1. Si (Fd-3m, no. 227), Ti interstitial at the 90° Shockley partial dislocation, Burgers vector 1/6⟨112⟩, line along ⟨110⟩, glide plane (111), core structure: glide set, with the single-period reconstruction, one defect per 15.4 Å of line: r²SCAN Ti nearest-neighbour distance at the dislocation core (q = +1) 2.52 Å, Löwdin charge on Ti at the dislocation core in charge state +1 0.62 e, Hirshfeld μ(Ti), core site, charge state +1 1.60 μ_B, distance of the lowest-energy site from the dislocation core centre, charge state +1 3.1 Å, percentage excess in Voronoi volume, in the pristine core, at its preferred site in charge state +1 0.9 %